Simulation summary

Formula & Space group & Method & Mean bond length at the Mn site for 2-fold coordination [Å] \\
\hline
Mn$_4$VPtC$_2$ & Immm, orthorhombic & r2SCAN meta-GGA & 1.967 \\